We ran r2SCAN on NbFe4Ir [F-43m] and found that its real part of the dielectric function at 633 nm is 2.3 and its dielectric loss factor ε″ at 633 nm wavelength is 34. We ran r2SCAN on MoRu7 [P-6m2] and found that its real part of the dielectric function at 633 nm is 0.45 and its dielectric loss factor ε″ at 633 nm wavelength is 51. We ran r2SCAN on YPt2GaSi [P4/nmm] and found that its real part of the dielectric function at 633 nm is -5.9 and its dielectric loss factor ε″ at 633 nm wavelength is 10. We ran r2SCAN on Y4Rh3Cu [P4/mmm] and found that its real part of the dielectric function at 633 nm is -4.0 and its dielectric loss factor ε″ at 633 nm wavelength is 9.3. We ran r2SCAN on Sr2Cu3Zn [Fmmm] and found that its real part of the dielectric function at 633 nm is -9.1 and its dielectric loss factor ε″ at 633 nm wavelength is 10. We ran r2SCAN on Zr5GaSb3 [P63/mcm] and found that its real part of the dielectric function at 633 nm is -0.33 and its dielectric loss factor ε″ at 633 nm wavelength is 19. We ran r2SCAN+rVV10 on Ho4Sb3 [I-43d] and found that its real part of the dielectric function at 633 nm is 2.5 and its dielectric loss factor ε″ at 633 nm wavelength is 12. When ScAgIn [P63/mmc] is calculated with r2SCAN, the real part of the dielectric function at 633 nm is -5.7 and the dielectric loss factor ε″ at 633 nm wavelength is 13. We ran r2SCAN on Pr3Pt3Sb4 [I-43d] and found that its real part of the dielectric function at 633 nm is 12 and its dielectric loss factor ε″ at 633 nm wavelength is 9.6. We ran r2SCAN on Y3NiIn3Si2 [P-62m] and found that its real part of the dielectric function at 633 nm is 9.8 and its dielectric loss factor ε″ at 633 nm wavelength is 19. When CaPdAuGa2 [P4/nmm] is calculated with r2SCAN, the real part of the dielectric function at 633 nm is -15 and the dielectric loss factor ε″ at 633 nm wavelength is 17. When BaLa2Te3 [Immm] is calculated with r2SCAN+rVV10, the real part of the dielectric function at 633 nm is 1.0 and the dielectric loss factor ε″ at 633 nm wavelength is 2.5. We ran r2SCAN on Y2Zn2Te [R-3m] and found that its real part of the dielectric function at 633 nm is 0.35 and its dielectric loss factor ε″ at 633 nm wavelength is 6.4. We ran r2SCAN on ScHf4Rh5 [P4/mmm] and found that its real part of the dielectric function at 633 nm is -3.9 and its dielectric loss factor ε″ at 633 nm wavelength is 7.2. When CuAu8Zn2 [C2/m] is calculated with r2SCAN, the real part of the dielectric function at 633 nm is -14 and the dielectric loss factor ε″ at 633 nm wavelength is 4.8. When 1T-MnSe2 [P-3m1] is calculated with r2SCAN+rVV10, the real part of the dielectric function at 633 nm is 6.6 and the dielectric loss factor ε″ at 633 nm wavelength is 15. We ran r2SCAN on ZrVSi [P4/nmm] and found that its real part of the dielectric function at 633 nm is 1.1 and its dielectric loss factor ε″ at 633 nm wavelength is 24. We ran r2SCAN on SrLaPd2In4 [Amm2] and found that its real part of the dielectric function at 633 nm is 1.4 and its dielectric loss factor ε″ at 633 nm wavelength is 20. When YZrPt6 [P4/mmm] is calculated with r2SCAN, the real part of the dielectric function at 633 nm is 23 and the dielectric loss factor ε″ at 633 nm wavelength is 35. When LaNi2PN [Cmcm] is calculated with r2SCAN, the real part of the dielectric function at 633 nm is 0.72 and the dielectric loss factor ε″ at 633 nm wavelength is 12. When SrMgPd [Pnma] is calculated with r2SCAN, the real part of the dielectric function at 633 nm is -9.3 and the dielectric loss factor ε″ at 633 nm wavelength is 13. We ran r2SCAN on LaNiPt [P-6m2] and found that its real part of the dielectric function at 633 nm is 1.3 and its dielectric loss factor ε″ at 633 nm wavelength is 23. We ran r2SCAN on YRhSn [P-62m] and found that its real part of the dielectric function at 633 nm is 9.8 and its dielectric loss factor ε″ at 633 nm wavelength is 16. We ran r2SCAN on ScPd2Sb [Pmmn] and found that its real part of the dielectric function at 633 nm is 2.6 and its dielectric loss factor ε″ at 633 nm wavelength is 21. When Ca2Pt4ZnSb3 [P-4m2] is calculated with r2SCAN, the real part of the dielectric function at 633 nm is -3.5 and the dielectric loss factor ε″ at 633 nm wavelength is 11. We ran r2SCAN on LaAgIn6 [Cmmm] and found that its real part of the dielectric function at 633 nm is -24 and its dielectric loss factor ε″ at 633 nm wavelength is 22. When Fe2Ni9Rh [P4/mmm] is calculated with r2SCAN, the real part of the dielectric function at 633 nm is -13 and the dielectric loss factor ε″ at 633 nm wavelength is 31. When Sc4Pd3Ge [R-3m] is calculated with r2SCAN, the real part of the dielectric function at 633 nm is -2.1 and the dielectric loss factor ε″ at 633 nm wavelength is 8.6. We ran r2SCAN on PdPt5Cu4 [P4/mmm] and found that its real part of the dielectric function at 633 nm is -14 and its dielectric loss factor ε″ at 633 nm wavelength is 18. When YAlSi [P-6m2] is calculated with r2SCAN, the real part of the dielectric function at 633 nm is 1.1 and the dielectric loss factor ε″ at 633 nm wavelength is 33. We ran r2SCAN+rVV10 on AgCu2Se2 [P-3m1] and found that its real part of the dielectric function at 633 nm is 4.8 and its dielectric loss factor ε″ at 633 nm wavelength is 0.30. We ran r2SCAN on LaMg5Zn2 [Immm] and found that its real part of the dielectric function at 633 nm is -15 and its dielectric loss factor ε″ at 633 nm wavelength is 21.